## LiSCN (lithium sulfocyanate) [Pnma, no. 62], (211) surface
r2SCAN+rVV10 results
surface energy: 0.26 J/m2

## ThNi5 [P6/mmm], (11-20) surface
r2SCAN results
surface energy: 2.17 J/m2

## LiGeBO4 [I-4], (101) surface
r2SCAN results
remark: may be polar
surface energy: 1.24 J/m2

## V$_3$PaO$_6$ [R3, no. 146], (11$\bar{2}$0) surface
r2SCAN+rVV10 results
surface energy: 1.75 J/m2

## LuTa7O19 [P-6c2], (10-10) surface
r2SCAN results
surface energy: 1.21 J/m2

## Ru$_5$Zr$_2$Si$_3$ [Cmc2$_1$, no. 36], (041) surface
r2SCAN results
surface energy: 2.28 J/m2

## B33 NiHf [Cmcm, no. 63], (010) surface, no spin
r2SCAN results
surface energy: 1.81 J/m2

## Bi$_2$O$_5$S [P1, no. 1], (10$\bar{1}$) surface
r2SCAN+rVV10 results
surface energy: 0.56 J/m2

## HgDy$_4$S$_2$ [Cmcm, no. 63], (012) surface
r2SCAN results
surface energy: 1.09 J/m2

## BaGa4Se7 [Pc], (012) surface
r2SCAN results
surface energy: 0.40 J/m2

## Cu$_3$Ir [R$\bar{3}$m, no. 166], (0001) surface
r2SCAN results
surface energy: 1.54 J/m2

## AgTaF$_6$ (silver hexafluorotantalate) [P4$_2$/mcm, no. 132], (102) surface
r2SCAN+rVV10 results
surface energy: 0.25 J/m2